Simulation summary

compound  space group  method  remark  result  measured
Bi2Ge3Te6  R-3m  hybrid DFT (HSE06)  -  computed least direct gap 0.93 eV  band gap = 0.24 eV (0 K)
K2C2O5  C2  DFT (r2SCAN)  -  density 2.35 g/cm³; cohesive energy 5.20 eV/atom  -
KTlTe2  I4/mcm  DFT-PBE  -  volume 37 Å³/atom  -
Ta2WB5  Amm2  DFT-PBE  -  density 12.65 g/cm³; energy above competing phases 10 meV/atom; cohesive energy 7.57 eV/atom; states at Fermi level 0.19 per eV per atom  -
Li2MnCl4  Imma  r2SCAN+U  -  net magnetic moment 0.7 μB/atom  -
SrSiF6  R-3  GW (G₀W₀@r2SCAN)  -  computed band gap 12.9 eV  -
BaCu2F6  I422  hybrid DFT (HSE06)  -  largest atomic moment 0.81 μB; magnetisation 0.00 T; lead of parallel spins over the best other order -29 meV per magnetic atom  -
Be2H(NH2)Br2  C2  r2SCAN+rVV10  -  density 2.86 g/cm³; energy above competing phases 41 meV/atom; cohesive energy 3.57 eV/atom  -
K3Co2O5  P1  r2SCAN+U  the magnetic order is undecided  net magnetic moment 0.1 μB/atom  -
CrPd  Cmcm  DFT-PBE  -  volume 15 Å³/atom  -
B2 TiRe  -  DFT-PBE  -  formation energy -0.4 eV/atom  -
MnFe  Pm-3m  DFT (r2SCAN)  -  density 7.26 g/cm³; cohesive energy 3.81 eV/atom; states at Fermi level 0.521 per eV per atom  -